Within DFT (LDA), MgZrIrIn (space group F-43m) is found to have a hole mass (harmonic mean over directions) of 0.557 m_e.